According to HISS, a Si dangling bond (backed by three Si) near the interface of SiO2 on Si(001) (model 3) (0.8 Å into the Si from interface 2, total charge 0, reaction: Si• + NH3 → Si-NH2 + H) (remark: one path at one site in one model; the bonds that change differ from those named; the released atom ends up bonded, not free; the products have a lower arrangement; not checked against measurements) has a final-state energy relative to the isolated neutral dangling bond and gas-phase NH<sub>3</sub> of 0.66 eV.